When Na3PS4 in I-43m is calculated with PBEsol, the mass per unit volume is 2.28 g cm⁻³. Measurements on it find a density of 2.2 g/cm³ (cubic, approximate value).
When TiVC in R3m is calculated with r²SCAN, the largest atomic magnetic moment is 0.39 μB, the saturation magnetisation μ_0M_s is 0.00 T, the magnitude of the spin polarization at the Fermi level is 0.0 % and the energy of the lowest non-ferromagnetic order relative to the ferromagnetic state is -13 meV per magnetic atom.
When Tl2O in P63/mmc is calculated with HSE06+D3, the magnetic moment per atom is 0.0 Bohr magnetons per atom.
We ran r²SCAN on RbAuH2 in I4/mcm and found that its mass per unit volume is 6.06 g cm⁻³, its signed distance to the hull of all other phases (positive above) is -50 meV/atom and its atomization energy per atom is 2.52 eV per atom.
We ran r²SCAN on alpha-GaPO4 in P3121 and found that its enthalpy of formation is -2.3 eV per atom. When it is measured, the formation enthalpy is -1413 kJ/mol (trigonal).
We ran r2SCAN with independent particles and HSE06's gap on Cd4P2Se in P42/nmc (gap: HSE06, wavelength: 589, thickness: 500) and found that its ε<sub>∞</sub> (IPA) is 10.27.
When Zn<sub>2</sub>NaKP<sub>2</sub> in Pmma, No. 51 is calculated with rev-vdW-DF2, the mass per unit volume is 3.16 g cm⁻³ and the signed distance to the hull of all other phases (positive above) is 17 meV/atom.
When MgLiSi in F-43m, No. 216 is calculated with PBEsol, the average volume per atom is 20 Å³ per atom.
We ran r2SCAN+rVV10 on GaCuNa<sub>2</sub>P<sub>2</sub> in Pmmn, No. 59 and found that its mass per unit volume is 3.46 g cm⁻³, its signed distance to the hull of all other phases (positive above) is 10 meV/atom and its atomization energy per atom is 3.22 eV per atom.
We ran r2SCAN+rVV10 on SrB2C2 in I4/mcm and found that its magnetic moment per atom is 0.0 Bohr magnetons per atom.
When PbHgPd<sub>3</sub>S<sub>2</sub> in R-3m, No. 166 is calculated with r²SCAN, the magnetic moment per atom is 0.0 Bohr magnetons per atom.
When Ir<sub>2</sub>ZrMg in Fm-3m, No. 225 is calculated with r²SCAN, the phonon-limited resistivity at 300 K along the most conductive direction (r2SCAN) is 7.16 μΩ·cm, the resistivity ratio of the least conductive to the most conductive direction at the r2SCAN level is 1, the electrical resistivity due to phonon scattering at 77 K, calculated with Ziman's formula and the r2SCAN functional is 1.22 μΩ·cm, the phonon-limited (1/ρ)(dρ/dT) at T = 300 K from r2SCAN is 0.359 % per K, the Drude relaxation time at 300 K (r2SCAN) is 153.4 fs and the plasma energy ħω_p (r2SCAN) is 2.11 eV.